r²SCAN run on MgCr2Nb2S8 (#44) (remark: the magnetic order is undecided) finished: net magnetization = 0.00 Bohr magnetons per atom
HSE run on Ga8O5(BO4)(BO3)3 (#8) finished: net magnetization = 0.00 Bohr magnetons per atom
GGA-PBEsol run on PtCuGa4 (#123) finished: net magnetization = 0.00 Bohr magnetons per atom
r²SCAN run on Tc8Rh (I4/mmm) finished: net magnetization = 0.00 Bohr magnetons per atom
r²SCAN+rVV10 run on rock-salt NaBr (Fm-3m) finished: net magnetization = 0.00 Bohr magnetons per atom
r²SCAN run on CsLi3Te2 (C2/m) finished: net magnetization = 0.00 Bohr magnetons per atom
r²SCAN+rVV10 run on beta-MgMoO4 (C2/m) finished: net magnetization = 0.00 Bohr magnetons per atom
r²SCAN run on ordered Mg0.25Cd0.25Zn0.5S (#7) finished: net magnetization = 0.00 Bohr magnetons per atom
r²SCAN run on MgPt5Be4 (P4/mmm) finished: net magnetization = 0.00 Bohr magnetons per atom
r²SCAN run on Lu5Ni2Pb (#140) finished: net magnetization = 0.00 Bohr magnetons per atom
r²SCAN run on Ti3C2P (#194) finished: net magnetization = 0.00 Bohr magnetons per atom
r²SCAN run on LiCaAlN2 (#14) finished: net magnetization = 0.00 Bohr magnetons per atom
r²SCAN+rVV10 run on Ba3ThTe7 (Imm2) finished: net magnetization = 0.00 Bohr magnetons per atom
r²SCAN+rVV10 run on Rh3Pb2S2 (#12) finished: net magnetization = 0.00 Bohr magnetons per atom
r²SCAN+rVV10 run on Lu3Se2S2 (#12) finished: net magnetization = 0.00 Bohr magnetons per atom
r²SCAN run on La6Fe11Al3 (I4cm) finished: net magnetization = 0.00 Bohr magnetons per atom
r²SCAN run on SrAuIn3 (#107) finished: net magnetization = 0.00 Bohr magnetons per atom
r²SCAN run on Hf3Sb (I-4) finished: net magnetization = 0.00 Bohr magnetons per atom
r²SCAN run on Sr3CaIrO6 (#167) (remark: the magnetic order is undecided) finished: net magnetization = 0.09 Bohr magnetons per atom
r²SCAN run on Ni4Al3Ge (#146) finished: net magnetization = 0.00 Bohr magnetons per atom
r²SCAN+rVV10 run on YSc3S6 (R-3) finished: net magnetization = 0.00 Bohr magnetons per atom
HSE run on cubic Y2O3 finished: net magnetization = 0.00 Bohr magnetons per atom
r²SCAN run on Hf2GaSb3 (P-4m2) finished: net magnetization = 0.00 Bohr magnetons per atom
HSE run on Lu3Au3Bi4 (#220) finished: net magnetization = 0.00 Bohr magnetons per atom